Simulation summary

## orthorhombic ordered Sn0.5Ge0.5O2 in Cmmm, ε_biax = -1.5% in the (001) plane
PBEsol on HSE06 bands + spin-orbit coupling results
directionally averaged electron mobility at 300 K: 386.9 cm² V⁻¹ s⁻¹
directionally averaged electron mobility in the plane of the applied strain at T = 300 K: 343.8 cm² V⁻¹ s⁻¹
μ_e,⊥(300 K) along the strain-plane normal: 473.2 cm² V⁻¹ s⁻¹

## B2AsSb in R3m, +1.6% biaxial strain in the (0001) plane
PBEsol on HSE06 bands + spin-orbit coupling results
directionally averaged electron mobility at 300 K: 491.4 cm² V⁻¹ s⁻¹
directionally averaged electron mobility in the plane of the applied strain at T = 300 K: 539.5 cm² V⁻¹ s⁻¹
μ_e,⊥(300 K) along the strain-plane normal: 395.4 cm² V⁻¹ s⁻¹
mean mobility of holes parallel to the strained plane at 300 K: 4068 cm² V⁻¹ s⁻¹